First-principles data

ωB97M-V//r²SCAN+rVV10 predicts that (ethylcyclopentadienyl)(pyrrolyl)ruthenium adsorbed on amorphous SiO2 surface bearing 4.1 OH groups per nm² (1.45 nm² periodic slab model) (remark: not checked against measurements; one patch of a glass that a learned potential made; the slab has a lower form) has a ΔE_ads for the molecularly adsorbed state (negative = stable) of -1.49 eV.